{"formula": "2H-AgNiO2", "sg": "P63/mmc", "xc": "DFT (r2SCAN)", "ratio of the second-greatest to the greatest of the three principal plasma energies": 1, "share of sunlight that a flat surface absorbs [%]": 65, "transmittance of daylight through a film 10 nm thick [%]": 51, "plasmonic quality −ε1/ε2 at 633 nm": 0.00, "reflectance at 633 nm [%]": 28, "contrast of the reflectance between polarisations at 633 nm [points]": 3}
{"formula": "PbHgS", "sg": "Cmme", "xc": "r2SCAN+rVV10", "ratio of the second-greatest to the greatest of the three principal plasma energies": 0.84, "share of sunlight that a flat surface absorbs [%]": 58, "transmittance of daylight through a film 10 nm thick [%]": 32, "plasmonic quality −ε1/ε2 at 633 nm": 0.00, "reflectance at 633 nm [%]": 42, "contrast of the reflectance between polarisations at 633 nm [points]": 18}
{"formula": "Pd3Ge2", "sg": "Cmcm", "xc": "r2SCAN+rVV10", "ratio of the second-greatest to the greatest of the three principal plasma energies": 0.65, "share of sunlight that a flat surface absorbs [%]": 37, "transmittance of daylight through a film 10 nm thick [%]": 26, "plasmonic quality −ε1/ε2 at 633 nm": 0.20, "reflectance at 633 nm [%]": 58, "contrast of the reflectance between polarisations at 633 nm [points]": 15}
{"formula": "SrNi2Ge", "sg": "P63/mmc", "xc": "DFT (r2SCAN)", "ratio of the second-greatest to the greatest of the three principal plasma energies": 1, "share of sunlight that a flat surface absorbs [%]": 43, "transmittance of daylight through a film 200 nm thick [%]": 0.00, "plasmonic quality −ε1/ε2 at 555 nm": 0.00, "reflectance at 555 nm [%]": 42, "contrast of the reflectance between polarisations at 555 nm [points]": 1}
{"formula": "Hf4FeN2", "sg": "Cmcm", "xc": "DFT (r2SCAN)", "ratio of the second-greatest to the greatest of the three principal plasma energies": 0.68, "share of sunlight that a flat surface absorbs [%]": 50, "transmittance of daylight through a film 10 nm thick [%]": 31, "plasmonic quality −ε1/ε2 at 633 nm": 0.00, "reflectance at 633 nm [%]": 47, "contrast of the reflectance between polarisations at 633 nm [points]": 5}
{"formula": "Rb3Au4", "sg": "Cmcm", "xc": "DFT (r2SCAN)", "ratio of the second-greatest to the greatest of the three principal plasma energies": 0.62, "share of sunlight that a flat surface absorbs [%]": 58, "transmittance of daylight through a film 10 nm thick [%]": 50, "plasmonic quality −ε1/ε2 at 633 nm": 0.00, "reflectance at 633 nm [%]": 35, "contrast of the reflectance between polarisations at 633 nm [points]": 26}
{"formula": "TmTaOs2", "sg": "P4/mmm", "xc": "DFT (r2SCAN)", "ratio of the second-greatest to the greatest of the three principal plasma energies": 1, "share of sunlight that a flat surface absorbs [%]": 48, "transmittance of daylight through a film 200 nm thick [%]": 0.00, "plasmonic quality −ε1/ε2 at 555 nm": 0.00, "reflectance at 555 nm [%]": 53, "contrast of the reflectance between polarisations at 555 nm [points]": 7}
{"formula": "HoAu3Ga7", "sg": "R-3c", "xc": "DFT (r2SCAN)", "ratio of the second-greatest to the greatest of the three principal plasma energies": 1, "share of sunlight that a flat surface absorbs [%]": 35, "transmittance of daylight through a film 10 nm thick [%]": 12, "plasmonic quality −ε1/ε2 at 633 nm": 0.11, "reflectance at 633 nm [%]": 67, "contrast of the reflectance between polarisations at 633 nm [points]": 6}
{"formula": "Hg5Te4Se", "sg": "R3m", "xc": "r2SCAN+rVV10", "remark": "only rough, in a semimetal", "ratio of the second-greatest to the greatest of the three principal plasma energies": 1}
{"formula": "Cr2TiTe4", "sg": "C2/m", "xc": "DFT (r2SCAN)", "remark": "only rough, in a semimetal", "ratio of the second-greatest to the greatest of the three principal plasma energies": 0.93}
{"formula": "FeTi6N4", "sg": "Cmcm", "xc": "r2SCAN+rVV10", "ratio of the second-greatest to the greatest of the three principal plasma energies": 0.95, "share of sunlight that a flat surface absorbs [%]": 42, "transmittance of daylight through a film 10 nm thick [%]": 24, "plasmonic quality −ε1/ε2 at 633 nm": 0.07, "reflectance at 633 nm [%]": 56, "contrast of the reflectance between polarisations at 633 nm [points]": 7}
{"formula": "Ti2InN", "sg": "P63/mmc", "xc": "r2SCAN+rVV10", "ratio of the second-greatest to the greatest of the three principal plasma energies": 1, "share of sunlight that a flat surface absorbs [%]": 46, "transmittance of daylight through a film 10 nm thick [%]": 20, "plasmonic quality −ε1/ε2 at 633 nm": 0.00, "reflectance at 633 nm [%]": 54, "contrast of the reflectance between polarisations at 633 nm [points]": 7}